LAK ΔSCF on r2SCAN geometries predicts that an O atom (neighbours Ga at 1.82 Å (which has 4 O), Ga at 1.84 Å (4 O), Ga at 2.01 Å (5 O); 2.35 Å from the defect) at interstitial H (charge -1; as H on metal; nearest metals In at 1.7 Å, Ga at 1.9 Å, Ga at 2.9 Å, In at 3.4 Å and In at 3.5 Å) in InGaZnO₄ in the amorphous state (remark: not checked against measurements; a learned potential made the glass; usually not the lowest form at this charge; without the cell's charged background, about 0.2 eV higher per unit of positive charge) has an O 1s BE shift vs. mean O BE of the defect-free film of -0.21 eV.
r2SCAN ΔSCF gives a germanium-for-silicon substitution (GeSi) in quartz (SiO₂) (P3₂21, No. 154) (charge 0, atom: O with 1 Si at 1.62 Å and 1 Ge at 1.73 Å, 1.7 Å from the defect) (remark: such values missed their lab check) an O 1s binding energy shift with respect to the pristine bulk of -0.17 eV, an initial-state contribution to the O 1s core-level shift relative to the perfect crystal of 0.21 eV and a final-state contribution to the O 1s core-level shift relative to the perfect crystal of -0.38 eV.